DFT results

PBEsol predicts that Al4 Ni3 (001) (C2/m) (13.5-Å-thick slab) has a work function Φ of 4.4 eV.

r²SCAN gives Mn1 Nb1 P1 (010) (Pnma) (7.1-Å-thick slab) (remark: doubtful) a work function Φ of 4.3 eV.

PBE gives elemental tantalum (110) (Im-3m) (9.3-Å-thick slab) a work function Φ of 4.8 eV. When it is measured, the work function is 4.8 eV (bcc, single crystal, (110) face, thermionic emission).

PBEsol predicts that Al4 Co3 (001) (C2/m) (13.5-Å-thick slab) (remark: doubtful: the run may have ended in a false, metastable or unconverged electronic or spin state) has a work function Φ of 4.4 eV.

PBEsol predicts that rock-salt indium monophosphide (001) (8.2-Å-thick slab) has a work function Φ of 4.9 eV. In the lab, InP (zincblende, F-43m) shows a work function of 4.65 eV.

r²SCAN gives a (001) slab of cobalt metal (around 10 Å in thickness) a work function Φ of 4.4 eV.

PBEsol gives Mo2 Ni3 P1 (10-10) (P6_3/mmc) (8.1-Å-thick slab) a work function Φ of 4.8 eV.

r²SCAN predicts that the (010) surface of WMoGeSi3 (Amm2) (9.2 Å film) has a work function Φ of 4.3 eV.

PBE gives the (11-20) surface of layered LiCoO2 (R-3m) (8.4 Å film) a work function Φ of 4.3 eV. Experiment gives LiCoO2 (R-3m) a work function of 4.36 eV (p-type).

PBEsol predicts that ordered W0.6Mo0.4Si2 (010) (Fmmm) (7.8-Å-thick slab) has a work function Φ of 4.5 eV.

LDA predicts that a (110) film of MgZnO2 (about 8 Å thick ({100} on the underlying cubic axes), with Hg for the outermost Zn) has a work function Φ of 3.6 eV.

PBE gives the (0001) surface of CuZn3 (P63/mmc) (6.4 Å film) a work function Φ of 4.4 eV.